- La2CuGaSi [C2/m]: DFT (r2SCAN) theoretical density 6.27 g/cc, signed distance to the hull of all other phases (positive above) 40 meV/atom, cohesion energy 4.49 eV per atom, density of states at the Fermi level 0.50 per eV per atom
- sample of ZnO grown at 1300 °C (anion share 1) with 10^16.65 Li and 10^16 Bi dopant atoms per cubic centimeter: r2SCAN Fermi energy at 300 K 0.200 eV, acceptor level EA 0.234 eV, log10 of the compensating charge density in e/cm³ 16, log10 of the solubility limit in cm⁻³ 21.14, thermodynamic supersaturation -0.123 eV
- tetragonal Sr2GaTaO6 [I4/m], neutral vacant O site, O-rich conditions: DFT (r2SCAN) formation energy 6.04 eV
- cubic perovskite KZnF3: DFT (r2SCAN) ΔEf -2.84 eV per atom